First-principles data

Pt5Mg2Si3 (Cmc21)
functional: r2SCAN
platinum 5d density of states at the Fermi energy per eV per platinum atom: 0.18
silicon 3p density of states at the Fermi energy per eV per silicon atom: 0.31

ReTm6O12 (R-3)
functional: r2SCAN
width of the fully spin-polarized energy window below the VBM: 1.82 eV
onset of opposite-spin states above the bottom of the conduction band: 0.33 eV

RhPd3Bi2O8 (P-1)
functional: r2SCAN
single-crystal elastic constant C24: 8.6 GPa
single-crystal elastic constant C25: 2.4 GPa
single-crystal elastic constant C26: -1.4 GPa
single-crystal elastic constant C34: 33.6 GPa
single-crystal elastic constant C35: -5.5 GPa
single-crystal elastic constant C36: -2.9 GPa

C3H7CdCl2NO2 (Pna21)
functional: r2SCAN+rVV10
average Bader volume of N: 12.5 Å3
average Bader volume of H: 4.5 Å3
average Bader volume of Cd: 15.1 Å3
average Bader volume of C: 7.1 Å3
average Bader volume of O: 15.1 Å3
average Bader volume of Cl: 29.3 Å3

AuPtNi2Sc4 (R-3m)
functional: r2SCAN
real part of the relative permittivity at 633 nm: -1.7
ε2 at 633 nm: 7.5

Sc4FePt3 (P4/mmm)
functional: r2SCAN
Sc 3d orbital occupancy per atom: 1.9
centroid of the occupied Sc 3d PDOS (EF = 0): -2.57 eV
Fe 3d orbital occupancy per atom: 6.8
centroid of the occupied Fe 3d PDOS (EF = 0): -1.85 eV
Pt 5d orbital occupancy per atom: 9.0
centroid of the occupied Pt 5d PDOS (EF = 0): -3.87 eV

PdCo2Y6 (Immm)
functional: r2SCAN
average Bader volume of Y: 21.1 Å3
average Bader volume of Co: 26.9 Å3
average Bader volume of Pd: 38.8 Å3

TaSr6O8 (Fm-3m)
functional: r2SCAN
number of interstitial electrons per formula unit: 0.15

C19H16ClNO3 (P21)
functional: r2SCAN+rVV10
theoretical direct gap Eg^dir: 2.27 eV

Au10Pt2Sr (Fmmm)
functional: r2SCAN
average Bader volume of Sr: 17.7 Å3
average Bader volume of Pt: 17.8 Å3
average Bader volume of Au: 19.4 Å3

Sn3Ir4La2Sb (P-4m2)
functional: r2SCAN
⟨q_Bader⟩(La): 1.65 e
⟨q_Bader⟩(Ir): -1.28 e
⟨q_Bader⟩(Sn): 0.51 e
⟨q_Bader⟩(Sb): 0.30 e

TaRhNiO6 (P42nm)
functional: r2SCAN+U
mh* (ab plane): 7.1 m_e
hole eff. mass (c direction): 2.1 m_e

IrNiTi (P63/mmc)
functional: r2SCAN
interband imaginary permittivity ε″ at 0.5 eV: 46
interband imaginary permittivity ε″ at 0.75 eV: 32
interband imaginary permittivity ε″ at 1 eV: 16
interband imaginary permittivity ε″ at 1.25 eV: 21
interband imaginary permittivity ε″ at 1.5 eV: 28
interband imaginary permittivity ε″ at 2 eV: 24

LiGeTaO5 (C2/c)
functional: r2SCAN
zz component of the Li electric-field-gradient tensor in its principal axis system: -0.137 ×10²¹ V/m²
lithium electric field gradient (EFG) asymmetry parameter: 0.67
magnitude of CQ(Li): 0.133 MHz
highest zero-field quadrupole resonance frequency of the Li nuclei: 0.071 MHz
zz component of the Ge electric-field-gradient tensor in its principal axis system: -2.76 ×10²¹ V/m²
germanium electric field gradient (EFG) asymmetry parameter: 0.57

Sn2CuMgSr (I-4m2)
functional: r2SCAN
g(EF): 0.22 per eV per atom

Ir3FeZr2 (R-3m)
functional: r2SCAN
⟨q_Bader⟩(Zr): 1.69 e
⟨q_Bader⟩(Fe): 0.42 e
⟨q_Bader⟩(Ir): -1.27 e

HfTi5C6 (C2/m)
functional: r2SCAN
single-crystal elastic constant C11: 506 GPa
single-crystal elastic constant C12: 131 GPa
single-crystal elastic constant C13: 133 GPa
single-crystal elastic constant C22: 506 GPa
single-crystal elastic constant C23: 134 GPa
single-crystal elastic constant C33: 505 GPa

Fe2ThSi2 (I4/mmm)
functional: r2SCAN
zz component of the Th electric-field-gradient tensor in its principal axis system: -17.2 ×10²¹ V/m²
thorium electric field gradient (EFG) asymmetry parameter: 0.14
magnitude of CQ(Th): 1292 MHz
highest zero-field quadrupole resonance frequency of the Th nuclei: 386 MHz
zz component of the Fe electric-field-gradient tensor in its principal axis system: -1.56 ×10²¹ V/m²
iron electric field gradient (EFG) asymmetry parameter: 0.51

AuZr2HfN (P4/mmm)
functional: r2SCAN
E_f: -1.05 eV atom⁻¹

In3Ni8Y (R3m)
functional: r2SCAN
⟨q_Bader⟩(Y): 1.59 e
⟨q_Bader⟩(Ni): -0.37 e
⟨q_Bader⟩(In): 0.45 e

monoclinic CaC2-III
functional: r2SCAN
single-crystal elastic constant C11: 99.2 GPa
single-crystal elastic constant C12: 25.2 GPa
single-crystal elastic constant C13: 65.4 GPa
single-crystal elastic constant C22: 106 GPa
single-crystal elastic constant C23: 30.1 GPa
single-crystal elastic constant C33: 88.2 GPa

In2Pd (Fddd)
functional: r2SCAN
interband imaginary permittivity ε″ at 0.5 eV: 92
interband imaginary permittivity ε″ at 0.75 eV: 64
interband imaginary permittivity ε″ at 1 eV: 50
interband imaginary permittivity ε″ at 1.25 eV: 40
interband imaginary permittivity ε″ at 1.5 eV: 28
interband imaginary permittivity ε″ at 2 eV: 19

Bi2HgK2Rb2 (R-3m)
functional: r2SCAN shifted to the HSE06 gap + spin-orbit coupling
theoretical blueshift of the absorption onset from the bandgap: 0.53 eV
E_onset (direct absorption, α = 10/μm): 1.60 eV
coefficient of direct absorption for 589 nm light: 12 per μm
theoretical maximum power conversion efficiency of a 0.5 μm thick solar cell from direct absorption: 13.9 %

RhBa2O5 (Pnma)
functional: r2SCAN
largest sphere-integrated spin magnetic moment: 1.14 μB
energy of the lowest competing magnetic order relative to the lowest altermagnetic order: -21 meV per magnetic atom